Experimentally, W5Si3 (I4/mcm) has a density of 14.523 g/cm³ (tetragonal). PBE gives tetragonal W5Si3 a ρ of 14.32 g/cm^3, a formation energy with respect to competing phases of 24 meV atom⁻¹, a cohesive energy of 7.12 eV atom⁻¹ and a D(E_F) of 0.52 per eV per atom.